r²SCAN+D3(BJ) run on Ga4Se3S (C2/m), Bi substituting for S, 1 in 4 finished: lattice constant a = 33.41 Å, lattice constant b = 3.745 Å, lattice constant c = 6.420 Å, mean distance from the doped site to its 3 nearest neighbours = 2.731 Å, change in volume per atom = 3.108 %
r2SCAN run on Zr2CuTe4 (I41/amd), Zn substituting for Cu, 1 in 4 finished: lattice constant a = 8.309 Å, lattice constant c = 11.73 Å, mean distance from the doped site to its 4 nearest neighbours = 2.620 Å, change in volume per atom = 0.822 %
r2SCAN run on BiInAu₄Sb₂ (I4/mmm, tetragonal) finished: lattice constant a = 5.750 Å, lattice constant c = 11.45 Å
r2SCAN run on ScCaSe₂ (P4/mmm, tetragonal) finished: lattice constant a = 4.014 Å, lattice constant c = 5.676 Å